At the rev-vdW-DF2 level, Pd3Lu2S6 (space group Im-3m, No. 229) shows a calculated band gap of 1.4 eV.
At the r2SCAN level, CaBa3O4 (space group Amm2, No. 38) shows a calculated band gap of 2.8 eV.
According to r2SCAN, Ga4Mg4NaK2NH2O2F24 (space group P1, No. 1) has a calculated band gap of 2.0 eV.
According to HSE06, KCO3 (space group P21212, No. 18) has a calculated band gap of 6.8 eV.
According to PBE0, CuAg2F6 (space group P21/c, No. 14) has a calculated band gap of 3.4 eV.
At the r2SCAN level, LiBe2H11B2 (space group I-4, No. 82) shows a calculated band gap of 5.1 eV.
At the HSE06 level, CdBr2Cl3 (space group P-1, No. 2) shows a calculated band gap of 2.6 eV.
According to r2SCAN, Mn2Rh3O8H (space group Cm, No. 8) has a calculated band gap of 0.5 eV.